DFT results

[r²SCAN] Al1 In6 P6 Sb1 in R3m, neutral phosphorus-site vacancy (V_P) (site 4 of 6), 42-atom supercell, referenced to the pure elements (remark: doubtful): ΔEf = 3.11 eV
[r²SCAN] Mg6 Sn2 Sr1 in P4/mmm, neutral strontium-site vacancy (V_Sr), 36-atom supercell, referenced to the pure elements: ΔEf = 2.90 eV
[HSE06] MgIn2SnO6 in R3, neutral Xe interstitial, 40-atom cell, from the pure elements (remark: doubtful: it includes the strain energy of another functional's geometry): ΔEf = 10.41 eV
[r²SCAN] Nb2 Pd9 Pt1 in P4/mmm, neutral palladium-site vacancy (V_Pd) (site 3 of 4), 24-atom supercell, referenced to the pure elements: ΔEf = 2.03 eV
[optB88-vdW] Pt1 Se4 Sn1 in P-3m1, neutral selenium-on-platinum antisite defect (Se_Pt), 24-atom supercell, referenced to the pure elements (remark: doubtful: it includes the strain energy of another functional's geometry): ΔEf = 1.71 eV
[HSE06] Al3 As7 Ga1 In3 in Imm2, neutral arsenic-site vacancy (V_As) (site 5 of 7), 28-atom supercell, referenced to the pure elements (remark: doubtful: it includes the strain energy of another functional's geometry): ΔEf = 3.24 eV
[r²SCAN] Bi1 In5 Mg2 in Pbam, neutral magnesium-site vacancy (V_Mg), 32-atom supercell, referenced to the pure elements: ΔEf = 0.17 eV
[r²SCAN+D4] Ba1 Mg1 Si1 in Pnma, neutral magnesium-on-barium antisite defect (Mg_Ba), 24-atom supercell, referenced to the pure elements (remark: doubtful: it includes the strain energy of another functional's geometry): ΔEf = 1.45 eV
[HSE06] Mg1 N1 Y3 in Pm-3m, neutral oxygen in an interstitial position (O_i), 40-atom supercell, referenced to the pure elements (remark: doubtful: it includes the strain energy of another functional's geometry): ΔEf = -5.27 eV
[PET-MAD-S 1.6 (machine-learned potential)] PbCd3SeTe3 in Pmm2, neutral Se-on-Te antisite (next to 3 Cd and 1 Pb), 32-atom cell, from the pure elements: ΔEf = -0.32 eV
[HSE06] Al4 As6 Ga1 In1 in Cm, neutral arsenic-site vacancy (V_As) (site 6 of 6), 36-atom supercell, referenced to the pure elements (remark: doubtful: it includes the strain energy of another functional's geometry): ΔEf = 3.62 eV
[HSE06] Bi2 La1 Pd1 in C2/m, neutral palladium-site vacancy (V_Pd), 32-atom supercell, referenced to the pure elements (remark: doubtful: it includes the strain energy of another functional's geometry): ΔEf = 1.07 eV